Simulation summary

gaseous GaH(OH2)⁻, doublet, in loosely held pieces, anion of: aquahydridogallium; ωB97X-D3(BJ); energy of zero-point vibrations 0.742 eV; harmonic wavenumber of the lowest-frequency vibration 80 cm^-1; ω<sub>max</sub> (harmonic) 3812 cm^-1